Simulation summary

rSCAN run on HfSiO4 (P63mc) finished: calculated band gap = 5.33 eV; vs experiment: HfSiO4 (amorphous): band gap = 6.0 eV